[ωB97M-V/C-PCM//B3LYP-D4] reaction Si(OH)2(CH3)(OSiH3) + H3PO4 → CH4 + Si(OH)2(OSiH3)(OP(O)(OH)2) in water, purely implicit solvation in pure water, undissociated molecules at 1 M (remark: checked against only a few measurements): Gibbs energy of reaction at 25 °C = -96.7 kJ/mol
[r2SCAN-D4/SMD//B3LYP-D4] reaction of CH3C(O)OOH with Si(OH)3(Ge(SiH3)3) in water to give CH3COOH and Si(OH)3(OGe(SiH3)3), purely implicit solvation in pure water, undissociated molecules at 1 M (remark: checked against only a few measurements): Gibbs energy of reaction at 25 °C = -426.2 kJ/mol
[r2SCAN-D4/SMD//B3LYP-D4] reaction in water with reactants CH3COOH and Si(OH)(NHSiH3)3 and products Si(OH)(NHSiH3)2(OC(O)(CH3)) and SiH3(NH2), purely implicit solvation in pure water, undissociated molecules at 1 M (remark: checked against only a few measurements): Gibbs energy of reaction at 25 °C = -16.9 kJ/mol
[DLPNO-CCSD(T)/CBS//B3LYP-D4 plus ωB97M-V/SMD solvation] the aqueous reaction CH3C(O)OOH + SiH3(NH2) → CH3COOH + SiH2(OH)(NH2), undissociated molecules at 1 mol/L in pure water, no explicit solvent (remark: checked against only a few measurements): Gibbs energy of reaction at 25 °C = -451.5 kJ/mol
[ωB97M-V/SMD//B3LYP-D4] the aqueous reaction H2O2 + Al(OH)2(PH2)(H2O) → H2O + Al(OH)2(OPH2)(H2O), undissociated molecules at 1 mol/L in pure water, no explicit solvent (remark: checked against only a few measurements): Gibbs energy of reaction at 25 °C = -412.3 kJ/mol, electronic energy of reaction = -426.3 kJ/mol
[PBE0-D3(BJ)/SMD//B3LYP-D4] reaction SiF(NH2)2(N(SiH3)2) + H2O2 → SiF(NH2)2(OOH) + SiH3(NHSiH3) in aqueous solution, purely implicit solvation in pure water, undissociated molecules at 1 M (remark: checked against only a few measurements): Gibbs energy of reaction at 25 °C = -13.3 kJ/mol
[DLPNO-CCSD(T)/CBS//B3LYP-D4 plus ωB97M-V/SMD solvation] solution-phase reaction HCl + Zn(OH)(SeH)(H2O)2 → ZnCl(OH)(H2O)2 + SeH2 (solvent: water), purely implicit solvation in pure water, undissociated molecules at 1 M (remark: checked against only a few measurements): Gibbs energy of reaction at 25 °C = -40.6 kJ/mol
[DLPNO-CCSD(T)/CBS//B3LYP-D4 plus ωB97M-V/SMD solvation] formation of AlCl2(OH)(H2O) and Al(OH)3(H2O) from H2O and Al(OH)2(OAlCl2(H2O))(H2O) in aqueous solution, purely implicit solvation in pure water, undissociated molecules at 1 M (remark: checked against only a few measurements): Gibbs energy of reaction at 25 °C = 37.1 kJ/mol